Simulation summary

At the GGA-PBE level, the orthorhombic NbPSe(1 0 0) surface (#71) (d_slab = 5.1 Å) shows a work function of 4.63 eV.

At the GGA-PBEsol level, the (10-10) surface of HfZr2N3 (P-3m1) (5.5 Å film) shows a work function of 3.81 eV.

At the GGA-PBEsol level, a sheet of tungsten vanadium sulfide (WVS₄) shows a work function of 5.90 eV.

According to GGA-PBEsol, the cubic intermetallic TiTaRu₂(1 1 0) surface (#225) (d_slab = 6.6 Å) has a work function of 4.66 eV.

According to RPBE, the orthorhombic intermetallic Fe₂Co(0 1 0) surface (#69) (d_slab = 9.9 Å) has a work function of 4.50 eV.

According to GGA-PBEsol, the (001) surface of HfPdSi (Pnma) (3.8 Å film) has a work function of 3.67 eV.

According to GGA-PBE, a (100) film of WP (about 9 Å thick, with Sb for the outermost P) has a work function of 4.71 eV.

At the LDA level, a (001) film of Mo (around 11 angstroms thick, outermost molybdenum swapped out for tungsten) shows a work function of 4.46 eV.

At the GGA-PBE level, the monoclinic Pt₂GeSi(0 1 0) surface (#11) (d_slab = 7.4 Å) shows a work function of 4.69 eV.

According to GGA-PBE, the (010) surface of beta-AuSe (C2/m) (5.6 Å film) has a work function of 4.38 eV.

At the LDA level, a (001) film of barium copper oxide (Ba₂CuO₃) (thickness ≈ 13 Å, indices referred to the ordered cell) shows a work function of 2.04 eV.

At the GGA-PBEsol level, the (100) surface of CaZn2Ge2 (P4/nmm) (6.3 Å film) shows a work function of 4.21 eV.

According to MS2, a sheet of TlH has a work function of 4.29 eV.

At the GGA-PBEsol level, the rhombohedral Ti₂CN(101̄0) surface (#166) (d_slab = 3.5 Å) shows a work function of 3.42 eV.

According to GGA-PBE, the (1 1 0) surface plane of cubic silver selenide (AgSe) (#216) (d_slab = 4.2 Å) has a work function of 5.74 eV.

According to r²SCAN, a sheet of WSTe (P63mc) (4 layers) (remark: doubtful) has a work function of 3.12 eV.

According to LDA, the (010) surface of WMo2 (Fmmm) (4.4 Å film) has a work function of 4.74 eV.

According to LDA, a sheet of hexagonal NbSSe (#186) (4 ML) has a work function of 6.07 eV.

In experiments on NiSi (Pnma), the work function is 4.84 eV (approximate value). According to r²SCAN, the (0 0 1) surface plane of orthorhombic nickel silicide (NiSi) (#59) (d_slab = 9.4 Å) has a work function of 4.61 eV.

According to r²SCAN, the (0 1 0) surface plane of monoclinic hafnium niobium carbide (Hf₅NbC₆) (#12) (d_slab = 14.7 Å) has a work function of 3.32 eV.

When RuO2 (tetragonal, P42/mnm) is measured, the work function is 5.2 eV. According to GGA-PBEsol, the (1 0 0) surface plane of tetragonal ruthenium oxide (RuO₂) (#136) (d_slab = 11.2 Å) has a work function of 5.69 eV.

At the GGA-PBEsol level, the trigonal BaSi₂(112̄0) surface (#164) (d_slab = 10.1 Å) shows a work function of 3.14 eV.

According to LDA, the L12 AlFe₃(1 1 1) surface (#221) (d_slab = 6.2 Å) has a work function of 4.92 eV.

At the revPBE level, the orthorhombic TaNbAsP(1 0 0) surface (#44) (d_slab = 10.1 Å) shows a work function of 4.58 eV.